Simulation summary

Crystal	Space group	Theory	Complexity factor of the electrons in HSE06	Electron mass in HSE06, in the lightest direction [mₑ]	Electron mass in HSE06, in the heaviest direction [mₑ]	Least vertical distance from the electrons' band to the next, near its edge, in HSE06 [eV]	Assured complexity factor of the electrons in HSE06	Assured density-of-states mass of the electrons in HSE06 [mₑ]
orthorhombic ZnGeN2	#33	hybrid DFT (HSE06)	1	0.21	0.24	2.48	1	0.22
ZnGa4ON4	#186	hybrid DFT (HSE06)	1	0.20	0.23	0.38	1	0.22
half-Heusler NbIrGe	#216	hybrid DFT (HSE06)	3.3	0.27	0.27	1.12	3.3	0.60
Sc2GeSe4	#166	hybrid DFT (HSE06)	3	0.26	20.43	0.16	3	0.73
GeSb2I2	#166	hybrid DFT (HSE06)	6.7	0.23	0.26	0.46	5.2	0.69
Mg2TiS4	Imma	hybrid DFT (HSE06)	1.3	0.39	3.15	0.47	1.3	0.86
Al2Si7C7N2	#31	hybrid DFT (HSE06)	2.4	0.27	0.45	0.00	1.3	0.37
PbSe	#141	hybrid DFT (HSE06)	4.4	0.14	0.26	0.13	4.1	0.39
ZnGa3ON3	#160	hybrid DFT (HSE06)	1	0.20	0.22	2.28	1	0.21
Ba3MgCd5As6	#157	hybrid DFT (HSE06)	0.9	0.12	0.18	0.25	0.9	0.12
Ge2SeCl2	#160	hybrid DFT (HSE06)	1.1	0.31	1.10	0.73	1.1	0.44
HgGa2Si6Se2	#164	hybrid DFT (HSE06)	12.3	0.24	5.27	0.06	12.3	1.86